Computed values

Na3Ta12O31 (Pm, #6) / r²SCAN / least plasma energy over polarisations 0.00 eV / ratio of the second-greatest to the greatest of the three principal plasma energies 0.00 / share of sunlight that a flat surface absorbs 84 % / transmittance of daylight through a film 10 nm thick 94 % / plasmonic quality −ε1/ε2 at 633 nm 0.00 / reflectance at 633 nm 14 %
Mg2HgS3 (Cmc21), temperature: 300 / Boltzmann equation in r²SCAN / mean lattice thermal conductivity in r2SCAN at 300 K 2.3 W/(m K) / lattice thermal conductivity in its worst direction at 300 K by the Boltzmann equation in r2SCAN 1.82 W/(m K) / ratio of the best direction's lattice thermal conductivity to the worst's at 300 K by the Boltzmann equation in r2SCAN 1.70 / mean width of the phonons, as a share of their frequency, at 300 K by the Boltzmann equation in r2SCAN 2.40 % / share of the lattice thermal conductivity that is tunnelling between modes at 300 K by the Boltzmann equation in r2SCAN 8.00 %
Mg2Zr (C2/m, #12) / r²SCAN / phonon-limited resistivity at 300 K along the best direction in r2SCAN, with any correction for spin-orbit coupling 33.22 μΩ cm
Bi4Fe3ScO12 (C2, #5) / HSE / computed band gap 3.47 eV
Sr2GeSe2S2 (Ama2, #40) / r²SCAN+rVV10 / volume 26.7 Å³ per atom
HfTa2N (P4/nmm, #129) / Eliashberg theory (on r²SCAN's linear response, with PBEsol's spin-orbit correction) / coherence length without defects in r2SCAN, with any correction for spin-orbit coupling 167 nm / product of λ and the phonons' mean square energy in r2SCAN, with any correction for spin-orbit coupling 272 meV² / logarithmic mean energy of the phonons that couple 14.2 meV
AgIn3As2Te2 (P-4m2, #115) / r²SCANh / computed band gap 0.49 eV
protoenstatite (MgSiO3) / HSE / lattice thermal conductivity in HSE06 at 300 K in the best direction 7.52 W/(m K)
Y2GeO5 (C2/c, #15) / HSE / energy of formation -3.05 eV per atom
Sb4(P2Se6)3 (P21/c, #14) / HSE / computed least direct gap 2.09 eV
Lu2Hf2O7 (C2/m) / r²SCAN / Debye mean of the sound speeds 2.03 km/s / highest sound speed in any direction 6.17 km/s / lowest sound speed in any direction 0.75 km/s / acoustic impedance of a polycrystal 35.4 MRayl / least lattice thermal conductivity at 300 K by Cahill's model 0.69 W/(m K)
Na2HgSnS4 (I-4, #82) / r²SCAN / shear modulus 8 GPa / Young's modulus 23 GPa
CaY3 (P-6m2, #187) / r²SCAN+rVV10 / energy of formation 0.04 eV per atom
Li2Tl2GeTe4 (Ibam, #72) / HSEsol / net moment 0.00 μB per atom
AgRhS2 (R3m) / TASK / computed excess of the least direct gap over the band gap in TASK 0.15 eV
Sc2O3 (R-3c, #167) / Boltzmann equation in r²SCAN / share of the lattice thermal conductivity that is tunnelling between modes at 300 K by the Boltzmann equation in r2SCAN 3.11 % / ratio of the best direction's lattice thermal conductivity to the worst's at 300 K by the Boltzmann equation in r2SCAN 1.00 / lattice thermal conductivity in its worst direction at 300 K by the Boltzmann equation in r2SCAN 15.52 W/(m K) / mean width of the phonons, as a share of their frequency, at 300 K by the Boltzmann equation in r2SCAN 1.39 % / mean lattice thermal conductivity in r2SCAN at 300 K 15.52 W/(m K) [experiment: Sc2O3 (bixbyite, Ia-3): thermal conductivity = 17 W/(m K) (298 K)]
ordered Hf0.8Zr0.2N (100) (I4/m, #87) / r²SCAN / surface energy 2.11 J/m²
Pt3Ge2 (Cmcm) / r²SCAN / rise of the highest Raman-active line for 1% of linear compression 12.1 cm⁻¹
BiSe2 (C2/m, #12) / r²SCAN / electronic permittivity by r2SCAN 16.11
TlSe-type In0.5Ga0.5Se (I4/mcm, #140) / r²SCAN+rVV10 / net moment 0.00 μB per atom
Al2Si2O7 (C2/c, #15) / HSE (remark: with a line 68% as strong at 174 cm⁻¹) / strongest Raman line above 50 cm⁻¹ in HSE06 495 cm⁻¹
BiTiNbO6 (1-11) (P1, #1) / r²SCAN / surface energy 0.62 J/m²
NiSbSe (P213, #198) / r²SCAN+rVV10 / bulk modulus 101 GPa
NpNiRu (Imma, #74) / r²SCAN, with independent particles / film's extinction coefficient k at 248 nm 3.05 / film's refractive index n at 248 nm 1.72